First-principles data

Formula	System	Theory	Remark	Result
SnO2 (P42/mnm) with Sb on 6.25% of the Sn sites (1.7×10²¹ cm⁻³)	periodic array of neutral dopants, at the undoped r2SCAN lattice, no spin-orbit coupling	HSE06 on r2SCAN geometries	not checked against measurements	dopant scattering potential for electrons (rms matrix element times cell volume, between states 0.82 Å⁻¹ apart and 1.90 eV from the band edge) 100 eV Å³
InGaZnO4:Sc (R3m, 25% substitution on the Ga site, [Sc] = 3.1×10²¹ cm⁻³)	crystalline, separate Ga and Zn layers, periodic dopants (q = 0), undoped r2SCAN cell, w/o SOC	r²SCAN	not checked against measurements	dopant scattering potential for electrons (rms matrix element times cell volume, between states 1.12 Å⁻¹ apart and 2.69 eV from the band edge) 56 eV Å³
As-substituted Si3Ge (P-4m2, 0.694% of Si atoms replaced, dopant density 2.5×10²⁰ cm⁻³)	ordered alloy, periodic array of neutral dopants, site beside 2 Si and 2 Ge, at the undoped r2SCAN lattice, site symmetry mm2, no spin-orbit coupling	LAK on r2SCAN geometries	not checked against measurements; another form is close in energy, and other methods may prefer it	dopant scattering potential for electrons (rms matrix element times cell volume, between states 0.38 Å⁻¹ apart and 0.18 eV from the band edge) 54 eV Å³
Sn-substituted 4H-SiC (P63mc, dopant concentration 7.6×10²⁰ cm⁻³, 1.56% of Si positions)	neutral impurity under periodic boundary conditions, hexagonal-layer site surrounded by 4 C, site-symmetry group 3m, cell held at the undoped r2SCAN lattice, without spin-orbit coupling	LAK on r2SCAN geometries	not checked against measurements; another form is close in energy, and other methods may prefer it	dopant scattering potential for electrons (rms matrix element times cell volume, between states 1.18 Å⁻¹ apart and 0.00 eV from the band edge) 10 eV Å³
0.781 at.% P-substituted Ge (Fd-3m, impurity density 3.4×10²⁰ cm⁻³)	periodically doped with neutral impurities, r2SCAN cell parameters from before doping, excluding SOC, CB edge read at the L point	r²SCAN	not checked against measurements	dopant scattering potential for electrons (rms matrix element times cell volume, between states 0.96 Å⁻¹ apart and 0.02 eV from the band edge) 150 eV Å³
Zn-site-doped InGaZnO4 (R3m, Ti/(Ti + Zn) = 6.25 at.%, N_Ti = 7.7×10²⁰ cm⁻³)	crystalline, separate Ga and Zn layers, periodic dopants (q = 0), undoped r2SCAN cell, w/o SOC	r²SCAN	not checked against measurements	dopant scattering potential for electrons (rms matrix element times cell volume, between states 0.60 Å⁻¹ apart and 1.09 eV from the band edge) 16 eV Å³
7.6×10²⁰ cm⁻³ N-doped SiC (polytype 3C, F-43m, C-site dopant fraction 1.56%)	regularly spaced neutral dopants, constrained to the pristine r2SCAN cell, no SO coupling	TASK on r2SCAN geometries	not checked against measurements	dopant scattering potential for electrons (rms matrix element times cell volume, between states 1.44 Å⁻¹ apart and 0.00 eV from the band edge) 55 eV Å³
In2O3 (Ia-3) with Sb on 3.12% of the In sites (9.5×10²⁰ cm⁻³)	periodic array of neutral dopants, site beside 6 O, at the undoped r2SCAN lattice, site symmetry -3, no spin-orbit coupling	LAK on r2SCAN geometries	not checked against measurements; another form is close in energy, and other methods may prefer it	dopant scattering potential for electrons (rms matrix element times cell volume, between states 0.62 Å⁻¹ apart and 1.21 eV from the band edge) 160 eV Å³
GaN (space group P63mc) doped with 1.2×10²¹ cm⁻³ Te (2.78% of the N sublattice)	regularly spaced neutral dopants, constrained to the pristine r2SCAN cell, no SO coupling	LAK on r2SCAN geometries	not checked against measurements	dopant scattering potential for electrons (rms matrix element times cell volume, between states 0.61 Å⁻¹ apart and 1.21 eV from the band edge) 98 eV Å³
InGaZnO4 (R3m) with Nb on 11.1% of the Ga sites (1.4×10²¹ cm⁻³)	crystal with Ga and Zn in separate layers, periodic array of neutral dopants, at the undoped r2SCAN lattice, site symmetry m, no spin-orbit coupling	HSE06 on r2SCAN geometries	not checked against measurements; another form is close in energy, and other methods may prefer it	dopant scattering potential for electrons (rms matrix element times cell volume, between states 0.73 Å⁻¹ apart and 1.51 eV from the band edge) 50 eV Å³
Sb-substituted Si3Ge (P-4m2, 6.25% of Ge atoms replaced, dopant density 7.5×10²⁰ cm⁻³)	neutral dopants arranged periodically in an ordered alloy, fixed undoped r2SCAN cell, without spin-orbit interaction	LAK on r2SCAN geometries	not checked against measurements	dopant scattering potential for electrons (rms matrix element times cell volume, between states 0.57 Å⁻¹ apart and 0.21 eV from the band edge) 4 eV Å³
Ge (Fd-3m) with Bi on 0.781% of the Ge sites (3.4×10²⁰ cm⁻³)	periodic array of neutral dopants, at the undoped r2SCAN lattice, no spin-orbit coupling, conduction band edge taken at L	r²SCAN	not checked against measurements	dopant scattering potential for electrons (rms matrix element times cell volume, between states 0.96 Å⁻¹ apart and 0.02 eV from the band edge) 34 eV Å³
Nb-substituted SnO2 (P42/mnm, Sn-site dopant fraction x = 6.25%, N_Nb = 1.7×10²¹ cm⁻³)	regularly spaced neutral dopants, constrained to the pristine r2SCAN cell, no SO coupling	HSE06 on r2SCAN geometries	not checked against measurements	dopant scattering potential for electrons (rms matrix element times cell volume, between states 0.82 Å⁻¹ apart and 1.90 eV from the band edge) 46 eV Å³
In2O3 (Ia-3) with Al on 3.12% of the In sites (9.5×10²⁰ cm⁻³)	periodic array of neutral dopants, site beside 6 O, at the undoped r2SCAN lattice, site symmetry -3, no spin-orbit coupling	LAK on r2SCAN geometries	not checked against measurements; another form is close in energy, and other methods may prefer it	dopant scattering potential for electrons (rms matrix element times cell volume, between states 0.62 Å⁻¹ apart and 1.21 eV from the band edge) 22 eV Å³
InP (F-43m) at a substitutional Se doping level of 7.3×10²⁰ cm⁻³ (P-site dopant fraction x = 3.7%)	neutral dopant repeated periodically, cell clamped at the dopant-free r2SCAN+rVV10 lattice, SO coupling ignored	HSE06 on r2SCAN geometries	not checked against measurements	dopant scattering potential for electrons (rms matrix element times cell volume, between states 0.62 Å⁻¹ apart and 0.83 eV from the band edge) 84 eV Å³
SiGe (F-43m) at a substitutional Sb doping level of 3.7×10²⁰ cm⁻³ (Ge-site dopant fraction x = 1.56%)	neutral dopants arranged periodically in an ordered alloy, fixed undoped r2SCAN cell, without spin-orbit interaction	HSE06 on r2SCAN geometries	not checked against measurements	dopant scattering potential for electrons (rms matrix element times cell volume, between states 0.57 Å⁻¹ apart and 0.04 eV from the band edge) 7 eV Å³